Q: What does HSE give for IrK<sub>4</sub>S<sub>4</sub> [C2/m, no. 12] (remark: not the ground state)?
A: The lowest optical phonon at the zone centre (negative if imaginary) is 63.61 cm⁻¹.